DFT results

Q: What does r²SCAN+rVV10 give for polar orthorhombic (Pca21) Hf0.5Zr0.5O2 with Er on 6.25% of the cation sites and compensating vacancies on 1.56% of the O sites (clamped to the polar phase's (111) plane at 0% biaxial strain, in its own lowest orientation, one quasi-random Hf15Zr15Er2O63 cell)?
A: The effective coordination number of Er is 6.4, the mean bond length of Er is 2.248 Å, the effective coordination number of Hf is 6.7, the mean bond length of Hf is 2.131 Å, the effective coordination number of Zr is 6.6 and the mean bond length of Zr is 2.142 Å.